amorphous indium gallium zinc oxide with an atomic ratio of In:Ga:Zn = 3:1:2, O atom (bonded to 3 In and 1 Zn; 2.90 Å from the defect) at interstitial H (charge -1; as a hydroxyl; nearest metals Zn at 2.3 Å, Zn at 2.5 Å, In at 2.8 Å, In at 2.8 Å and Zn at 2.9 Å) by DFT (r2SCAN) (remark: such values missed their lab check; a learned potential made the glass; it may ionize in a larger cell; metals trap two of the electrons, and in HSE06 such forms are almost never as stable as charge +1; the sign means little, as η is near 1) → quadrupole coupling C_Q of ¹⁷O 2.98 MHz, field-gradient asymmetry η 0.93
CaCu5-type SrCu₅, r2SCAN structure by LAK + Boltzmann transport with a constant mean free path (remark: not checked against measurements) → transverse orbital magnetoresistance Δρ/ρ (averaged over three axes, with field times mean free path at 100 T nm) 2.8 %, transverse orbital magnetoresistance Δρ/ρ (averaged over three axes, with field times mean free path at 1000 T nm) 56 %, longitudinal orbital magnetoresistance Δρ/ρ (averaged over three axes, with field times mean free path at 100 T nm) 1.3 %, longitudinal orbital magnetoresistance Δρ/ρ (averaged over three axes, with field times mean free path at 1000 T nm) 21 %